compound, symmetry, system, functional, remark, calculated band-gap energy [eV], observed
lead dichloride (PbCl2), #156, -, rVV10, -, 2.58, "PbCl2 (orthorhombic, Pnma): band gap = 4.88 eV (298 K)"
Ge3Si3N8, #5, -, HSE06@PBE, -, 4.49, -
Cd8S3Te5, #156, -1% uniaxial strain along [0001], SCAN, -, 0.41, -
phenacite-type trigermanium tetranitride, -, -, DFT-PBE, -, 1.82, -
ScBN2, #156, -, HSEsol, -, 3.22, -
Ga2Al2Sb3As, R3m, -, DFT-PBEsol, -, 0.00, -
Al2Li, #225, -, MS2, -, 0.00, -
zinc-blende beryllium selenide, #216, -, GW (G0W0@PBE), -, 3.76, band gap = 4.2 eV
SnTiSr2O6, #87, +1.6% uniaxial strain along [100], r2SCANh, -, 4.38, -
Zn2SO4, P2/c, -1.5% biaxial strain in the (001) plane, PBE0@PBE, -, 4.34, -
SnHfO4, #115, -, GW (G0W0@LDA), -, 3.11, -
Ta2ScYO8, #3, +1.5% biaxial strain in the (001) plane, HSEsol, -, 5.70, -
B2 TiCo, Pm-3m, -0.75% uniaxial strain along [111], DFT (LDA), doubtful, 0.00, "unstrained TiCo (Pm-3m): band gap = 0 eV (a metal, no gap)"
TiSSe, P-3m1, on the lattice of HfSSe, DFT (LDA), -, 0.00, -
Mn2AsPS6, -, sheet, DFT-HSE06, -, 0.00, -
Sn3SSe2, #71, -, DFT-HSE06, "doubtful: the step to a band edge, which was taken from another method's bands, may not hold here", 0.00, -